Calculated properties

r²SCAN+U run on Bi2HfNiO6 [P21/c, No. 14] finished: elastic tensor component C46 = 3.9 GPa
r2SCAN meta-GGA run on NbVMo6 [P4/mmm] finished: elastic tensor component C11 = 385 GPa, elastic tensor component C12 = 218 GPa, elastic tensor component C13 = 152 GPa, elastic tensor component C33 = 454 GPa, elastic tensor component C44 = 86.2 GPa, elastic tensor component C66 = 153 GPa
r²SCAN+rVV10 run on BaLaAuSe3 [Cmcm] finished: elastic tensor component C44 = 8.7 GPa, elastic tensor component C55 = 24.7 GPa, elastic tensor component C66 = 36.4 GPa
r²SCAN+rVV10 run on CaGeSe2 [Pm, No. 6] finished: elastic tensor component C44 = 12.4 GPa, elastic tensor component C55 = 11.3 GPa, elastic tensor component C66 = 41.5 GPa, elastic tensor component C15 = 1.5 GPa, elastic tensor component C25 = 1.4 GPa, elastic tensor component C35 = 1.4 GPa
r2SCAN meta-GGA run on Y5AlSe4 [I4/m] finished: elastic tensor component C16 = 20.2 GPa
r²SCAN+rVV10 run on C14H18Br2N2Pd [P-1, No. 2] finished: elastic tensor component C45 = -1.4 GPa, elastic tensor component C46 = 0.1 GPa, elastic tensor component C56 = -0.3 GPa
r2SCAN meta-GGA run on GdGeRu [Pnma, No. 62] finished: elastic tensor component C44 = 59.0 GPa, elastic tensor component C55 = 46.8 GPa, elastic tensor component C66 = 69.3 GPa
r2SCAN meta-GGA run on GeLiTb [P-62m, No. 189] finished: elastic tensor component C11 = 113 GPa, elastic tensor component C12 = 29.0 GPa, elastic tensor component C13 = 38.6 GPa, elastic tensor component C33 = 142 GPa, elastic tensor component C44 = 64.7 GPa
r²SCAN+rVV10 run on C11H11NO5Zn [P-1, No. 2] finished: elastic tensor component C45 = -3.9 GPa, elastic tensor component C46 = -2.7 GPa, elastic tensor component C56 = -1.2 GPa
r2SCAN meta-GGA run on AsB2P [I-42d, No. 122] finished: elastic tensor component C11 = 325 GPa, elastic tensor component C12 = 69.8 GPa, elastic tensor component C13 = 71.2 GPa, elastic tensor component C33 = 324 GPa, elastic tensor component C44 = 177 GPa, elastic tensor component C66 = 176 GPa
r²SCAN+rVV10 run on scandium monotelluride [P4/nmm, No. 129] finished: elastic tensor component C11 = 118 GPa, elastic tensor component C12 = 48.4 GPa, elastic tensor component C13 = 42.9 GPa, elastic tensor component C33 = 62.7 GPa, elastic tensor component C44 = 30.4 GPa, elastic tensor component C66 = 76.3 GPa
r2SCAN meta-GGA run on AgPdF4 [P21/c] finished: elastic tensor component C46 = -7.8 GPa